Simulation summary

H interstitial in amorphous InGaZnO4 (cooling rate 270 K/ps), simulation cell of 168 atoms, sample ID 2
functional: HSE06 (relaxed in HSE06) + transition-state theory with r²SCAN prefactors
remark: a learned potential made the glass; the activation energy is too high, to judge by measurements
Arrhenius Ea of defect diffusivity D, charge +1, 100–400 °C: 1.56 eV
log10 D0 (cm²/s), q = +1, 100–400 °C: -1.1